low-density amorphous InGaZnO$_4$ (5.53 g/cm³), In atom (bonded to 5 O; 2.46 Å from the defect) at an O vacancy (charge +2; the missing O was bonded to 1 In, 1 Ga and 2 Zn; nearest metals Ga at 2.4 Å, In at 2.5 Å, Zn at 2.5 Å, Zn at 2.8 Å and Ga at 3.2 Å); r2SCAN (remark: not checked against measurements; a learned potential made the glass; without the cell's charged background, about 0.2 eV higher per unit of positive charge; with the core hole its sign may differ); initial-state In 1s core-level binding energy shift relative to the In average in the defect-free film: 0.13 eV; In 1s binding energy shift in the initial-state approximation, relative to the same atom without the defect: 0.43 eV